Computed values

1. Pb5S4Te(100) surface (C2/m), 12.4 Å film: PBE IP 4.57 eV